the gas-phase dissociative electron attachment e⁻ + GaH(OEt) → GaH + OEt⁻ was studied in B2GP-PLYP-D3(BJ)//ωB97X-D3(BJ) (remark: not checked against measurements), where its thermodynamic threshold (T = 0 K) equals 0.81 eV. Within ωB97M(2)//PBE0-D3(BJ), the gas-phase reaction SiMe2Cl2 + NH3 → SiMe2Cl(NH2) + HCl (remark: not checked against measurements; the barrier from the reactants' complex may be much higher) is found to have an enthalpy of activation at 298 K (one step, relative to separated reactants) of 44.7 kJ mol⁻¹. Within PBEsol on r2SCAN geometries, amorphous Ru₅₀Ta₅₀ with one added B atom (optimized from starting points in the largest free-volume pockets, avg. over sites) (remark: not checked against measurements; a learned potential made the glass) is found to have an insertion energy relative to bulk B of -1.20 eV and a transition-state solution energy for the easiest hop, relative to bulk boron of -0.04 eV. Within RPBE, C diffusion along the bcc W Σ3[1-10](112) STGB (remark: the same calculation in r2SCAN missed its lab check) is found to have a segregation energy from the energetically most favorable site in bulk tungsten (negative if exothermic) of -1.56 eV. Within PBEsol on rescaled r2SCAN geometries, O at a vacancy trap site in Zr (P6₃/mmc, hexagonal) (O coordinated by 5 Zr) (remark: not checked against measurements; a site further from the vacancy may bind it more) is found to have an interstitial O–vacancy binding energy without zero-point correction (positive = attractive) of -0.03 eV and an O–vacancy binding energy (relative to interstitial O, positive for attraction, with r2SCAN ZPE correction) of -0.03 eV. Within rev-vdW-DF2, H₂Se adsorbed on the bare (110) facet of Mo (adsorbed as the whole molecule, 0.89 per square nanometre) (remark: at best metastable, as a reacted form is lower in r2SCAN+rVV10) is found to have a minimum Se-Mo distance between adsorbate Se and surface Mo of 2.60 Å. oxygen vacancy with 2 incorporated hydrogen atoms near the interface of amorphous SiO₂ on amorphous InGaZnO₄ (within non-crystalline InGaZnO₄, 2.2 Å from interface no. 1) was studied in r²SCAN (remark: one site in one model; a lower structure may be missing; the passivant doesn't stay bonded at the defect; not checked against measurements), where its E_bind(2 H) referenced to free atoms, positive for binding, q = +2 for both initial and final states equals 5.76 eV. Within rev-vdW-DF2, the reaction NiCp(NO)* + O* → Ni(cyclo[CCHCHCHCH])(NO)* + OH* on Ni(111) (remark: this method missed its lab check) is found to have an E_act vs. separately adsorbed reactants of 1.19 eV. Within ωB97M-V//ωB97X-D3(BJ), the gas-phase dissociative ionization e⁻ + IrCp(NMe3) → IrCp + NMe3⁺ + 2 e⁻ (remark: not checked against measurements) is found to have a thermodynamic threshold (T = 0 K) of 9.50 eV. Si on Ti's site in amorphous Ti42C17N41 (mean over sites) was studied in r²SCAN (remark: a learned potential made the glass), where its q_Bader(Si) equals 3.04 e, its VB(Si) equals 3.8 Å^3, its atomic magnetic moment of Si equals 0.0 μB and its distance between Si and the closest atom equals 1.71 Å. the gas-phase oxidative addition Ir(MeCp) + HI → IrH(MeCp)I was studied in PW6B95-D3(BJ)//ωB97X-D3(BJ) (remark: the same calculation in ωB97M-V missed its lab check on transition metals' reaction enthalpies; strong spin-orbit coupling is left out), where its reaction enthalpy ΔHr (298 K) equals -382.5 kJ mol⁻¹. The reaction [C2H3O2]* + Hf(OtBu)4 → OtBu* + [C2H3O2]Hf(OtBu)3* (Hf(OtBu)4 = tetrakis(tert-butoxo)hafnium) at a full inhibitor layer of acetic acid (bound by AcOH + OH* → C2H3O2* + H2O; 6.7 per nm²), less one molecule per cell, on a-HfO₂ with a surface OH coverage of 6.7 per nm² (1.19 nm² supercell) was studied in ωB97M-V//r2SCAN+rVV10 (remark: not checked against measurements; one patch of a glass that a learned potential made; other bonds change too), where its adsorbed-product state energy with respect to the isolated reactants equals -1.05 eV. The reaction O-[C4H13NSi]* + MoO2Cl2 → O-MoOCl2(O[C4H13NSi])* at a full inhibitor layer of bis(dimethylamino)dimethylsilane (bound by SiMe2(NMe2)2 + 2 H* → SiC4H13N* + C2H7N; 2.0 per nm²), less one molecule per cell, on model native oxide of W: a-WO₃, 4.1 OH nm⁻² (surface cell area 1.46 nm², p = 10 Pa) was studied in transition-state theory on HSE06-D3(BJ)//r2SCAN+rVV10 (remark: not checked against measurements; one patch of a glass that a learned potential made; the product can fall back, so it assumes a further step that takes 1 s; with estimated vibrations), where its log10 of the net rate per site in s⁻¹ at 250 °C, for this reaction in the absence of competing ones equals -12.3, its log10 of the net rate per site in s⁻¹ at 400 °C, for this reaction in the absence of competing ones equals -12.5 and its log10 of the net rate per site in s⁻¹ at 550 °C, for this reaction in the absence of competing ones equals -12.7. An O atom (neighbours Ga at 1.86 Å (which has 5 O), In at 2.10 Å (5 O), In at 2.10 Å (5 O); 2.57 Å from the defect) at an O vacancy (charge 0; the missing O was bonded to 3 In and 1 Zn; nearest metals In at 1.4 Å, In at 2.0 Å, In at 2.7 Å, Zn at 2.7 Å and Ga at 3.1 Å) in a-InGaZnO₄ obtained at a quenching rate of 3 K ps⁻¹ was studied in r²SCAN (remark: not checked against measurements; a learned potential made the glass; it may ionize in a larger cell; with the core hole its sign may differ), where its initial-state O 1s core-level shift (CLS) from the mean O binding energy in the defect-free film equals -0.19 eV and its initial-state O 1s core-level shift (CLS) from the same atom's binding energy in the pristine structure equals 0.42 eV. Within PBE0-D3(BJ)//ωB97X-D3(BJ), the gas-phase dissociation SiMe3(acac) → SiMe2(acac) + CH3 (acac: acetylacetonato) (remark: not checked against measurements) is found to have a bond dissociation energy (BDE) at 0 K of 1.73 eV. Within r²SCAN, a Ga atom (neighbours O at 1.81, 1.84, 1.85 and 1.91 Å; H at 2.04 Å; nearest metal Zn at 3.04 Å; 2.04 Å from the defect) at interstitial H (charge 0; as H on metal; nearest metals Ga at 2.0 Å, Ga at 2.1 Å, Ga at 2.3 Å, Ga at 2.5 Å and Ga at 3.0 Å) in amorphous oxide of Ga and Zn in the atomic ratio 5:1 (remark: a learned potential made the glass; this method's Ga and In couplings were 30 to 70% too small in two measured radicals; the isotropic part lacks core polarization; this form is never the stable one in HSE06) is found to have a ⁶⁹Ga isotropic hyperfine coupling constant of -129 MHz, a ⁶⁹Ga hyperfine tensor eigenvalue closest to zero of -120 MHz, a ⁶⁹Ga hyperfine principal value (intermediate in magnitude) of -133 MHz and a largest-magnitude principal component of the gallium-69 hyperfine interaction of -135 MHz. the MoN/o-Hf₀.₅Zr₀.₅O₂/MoN stack in short circuit ((111)-oriented Pca2_1 film, Mo-terminated (0001) electrodes) (6 cation layers thick, ordered alloy, NiAs-type MoN strained to match the film, abrupt interfaces, single domain, polarization relative to cubic fluorite) was studied in HSE06 band edges on the r2SCAN+rVV10 line-up (remark: this method missed its lab check; the electrode is strained by up to 5.4%), where its electron Schottky barrier height with polarization pointing away from the interface equals 1.84 eV, its conduction-band offset from the electrode Fermi level (P toward the interface) equals 1.57 eV, its hole barrier height for polarization directed away from the interface equals 3.91 eV and its hole SBH at the interface on the head side of the polarization vector equals 4.17 eV. GaLi₂ (Cmcm, orthorhombic) (DFT-r2SCAN optimised structure, c0 < a0 < b0) was studied in r2SCAN + Boltzmann transport with a constant mean free path (remark: this method missed its lab check), where its 1/(e·abs(mean RH)) at 295 K equals 4.56 ×10²² cm⁻³ and its Hall mobility per nanometre of carrier mean free path (T = 295 K) equals 0.876 cm² V⁻¹ s⁻¹. the gas-phase reaction Cu(dmae)2 → Cu(dmae) + dmae (dmae: 2-dimethylaminoethoxo) was studied in a collision-limit estimate on ωB97M(2)//PBE0-D3(BJ) (remark: not checked against measurements), where its upper limit of log10 k∞ (k∞ in s⁻¹) at 200 °C equals -16.6, its upper limit of log10 k∞ (k∞ in s⁻¹) at 300 °C equals -10.0 and its upper limit of log10 k∞ (k∞ in s⁻¹) at 400 °C equals -5.3. Within r2SCAN+rVV10, AlCl3 adsorbed on fluorinated bixbyite Y2O3(111), with 9.3 F per nm² (coverage 0.52 per nm², intact) (remark: one of several forms of this termination) is found to have a deformation energy of the substrate of 0.58 eV, an adsorbate deformation energy of 0.66 eV, an adsorbate-surface interaction energy relative to the deformed fragments of -4.53 eV, a non-local van der Waals contribution to the adsorption energy of -0.36 eV, a ΔZPVE upon adsorption of 0.04 eV and an ω_max of the adsorbate (harmonic) of 762 1/cm. Within r²SCAN, an O atom (bonded to 3 Ga; 2.46 Å from the defect) at an O vacancy holding one H (charge +1; as H on metal; the missing O was bonded to 2 In and 2 Ga; nearest metals In at 2.2 Å, Ga at 2.4 Å, Ga at 2.4 Å, In at 2.8 Å and Ga at 3.4 Å) in amorphous In-Ga oxide (In:Ga = 1:1) (remark: not checked against measurements; a learned potential made the glass; without the cell's charged background, about 0.2 eV higher per unit of positive charge; with the core hole its sign may differ) is found to have an initial-state O 1s core-level shift (CLS) from the mean O binding energy in the defect-free film of 0.07 eV and an initial-state O 1s core-level shift (CLS) from the same atom's binding energy in the pristine structure of -0.01 eV. a Si dangling bond (backed by three Si) with added Cl near the interface of Al2O3 on Si(001) (0.9 Å into the Si from interface 1, the upper (001) face of Si against Al2O3) was studied in TASK (remark: one site in one model; one charge is only metastable; a lower structure may be missing; the passivant also bonds to other atoms; the same calculation in HSE06 missed its lab check), where its 0/-1 trap level above the silicon valence band edge equals 1.02 eV. Within rev-vdW-DF2//r2SCAN+rVV10, the reaction Hf* + 4 F* + 2 SiH4(g) → Hf vacancy + HfH2F2(g) + 2 SiH3F(g) at a top Hf atom (originally bonded to 6 F) on HfF4(100) (1.52 nm² cell) (remark: r2SCAN+rVV10 missed its lab check on which materials etch) is found to have an overall reaction energy, normalised to the number of atoms removed of 4.87 eV. Within B2GP-PLYP-D3(BJ)//ωB97X-D3(BJ), the gas-phase ion-pair formation e⁻ + LaMe3 → LaMe2⁺ + CH3⁻ + e⁻ (remark: not checked against measurements) is found to have a thermodynamic threshold (T = 0 K) of 7.92 eV. Within r2SCAN ΔSCF on HSE06 geometries, an N atom (bonded to 1 Si at 1.69 Å and 3 Hf at 2.05 to 2.65 Å; 0.4 Å into the amorphous SiO2 from the SiO2/HfO2 interface nearest the channel's lower face) in a stack of HfO2/nitrided SiO2 on Si(001) (remark: atoms' shifts narrowly missed their lab check; one small model of the interface; a final state kept from drawing electrons into an empty level) is found to have a N 1s BE (vs. Si VBM, calibrated to one measured peak) of 396.46 eV. Within transition-state theory on optB88-vdW//r2SCAN+rVV10, tricarbonyl(2,3-dimethylbutadiene)ruthenium adsorbed on a full inhibitor layer of 3-hexyne (bound by hexyne → C6H9* + ½ H2; 2.8 per nm²) on clean (100) surface of TiN (1.78 nm² supercell) (remark: not checked against measurements; its electronic state is in doubt; with estimated vibrations) is found to have a log10 of the first-order rate constant for molecular desorption in s⁻¹ at 150 °C of 10.8 and a log10 of the first-order rate constant for molecular desorption in s⁻¹ at 250 °C of 12.5. Within r²SCAN, a Zn atom (neighbours O at 1.94, 2.10, 2.10, 2.11 and 2.19 Å; H at 1.89 Å; nearest metal Zn at 2.84 Å; 1.89 Å from the defect) at interstitial H (charge 0; as H on metal; nearest metals Zn at 1.7 Å, Zn at 1.9 Å, Zn at 2.7 Å, In at 3.0 Å and Zn at 3.1 Å) in amorphous 3:1:2 indium-gallium-zinc oxide (remark: a learned potential made the glass; the structure isn't a minimum in HSE06; the isotropic part lacks core polarization; this form is never the stable one in HSE06) is found to have a ⁶⁷Zn isotropic hyperfine parameter A_iso of -17.9 MHz, a ⁶⁷Zn hyperfine principal value (smallest in magnitude) of -8.3 MHz, an intermediate-magnitude ⁶⁷Zn A-tensor principal component of -21.7 MHz and a ⁶⁷Zn hyperfine tensor eigenvalue of greatest magnitude of -23.8 MHz. Within r²SCAN, an O vacancy filled by one H in amorphous In-Ga-Zn oxide, In:Ga:Zn atomic ratio 1:2:1 (q = +1, H–Ga = 1.66 Å, H–In = 1.93 Å, nearest O at 2.51 Å from H) (remark: a learned potential made the glass; this method's wavenumbers just missed their lab check) is found to have a maximum harmonic vibrational wavenumber of H of 1537 1/cm and a net Bader charge of H of -0.42 e. the reaction Ru(CH3)Cl(CO)3* + H* → RuCl(CO)3* + CH4* on Ru(0001) was studied in harmonic transition-state theory on RPBE//rev-vdW-DF2 (remark: a much lower path may exist), where its log10 of the forward rate coefficient in s⁻¹ per surface site at 200 °C, for unit coverages of the reactants equals 1.3, its log10 of the forward rate coefficient in s⁻¹ per surface site at 300 °C, for unit coverages of the reactants equals 3.4, its log10 of the forward rate coefficient in s⁻¹ per surface site at 400 °C, for unit coverages of the reactants equals 4.9 and its base-10 logarithm of the per-site reverse rate constant in s⁻¹ at 300 °C and unit coverages equals -3.9. Within LAK on r2SCAN geometries, an O atom (bonded to 2 Ga and 1 Zn; 2.57 Å from the defect) at an O vacancy holding one H (charge -1; as H on metal; the missing O was bonded to 2 Ga and 2 Zn; nearest metals Ga at 1.3 Å, Zn at 1.8 Å, Zn at 2.1 Å, Zn at 3.2 Å and Zn at 3.4 Å) in amorphous oxide of Ga and Zn in the atomic ratio 1:1 (remark: such values missed their lab check; a learned potential made the glass; metals trap two of the electrons, and in HSE06 such forms are almost never as stable as charge +1) is found to have an electric quadrupole coupling constant C_Q of the O-17 nucleus of 4.13 MHz. Within LDA, perovskite-type SrTiO₃ in which hafnium replaces 1 of the titanium atoms in 4 formula units (unstressed) (remark: not checked against measurements) is found to have a relative energy ΔE referenced to 0.75 perovskite SrTiO₃ and 0.25 perovskite SrHfO₃ of 59.2 meV per formula unit. the gas-phase dissociative electron attachment e⁻ + SnMe(SiH3) → Sn(SiH3)⁻ + CH3 was studied in PBE0-D3(BJ)//ωB97X-D3(BJ) (remark: not checked against measurements), where its thermodynamic threshold (T = 0 K) equals 0.64 eV.